La3RhGa [C2/m]
functional: r²SCAN
C46: 8.4 GPa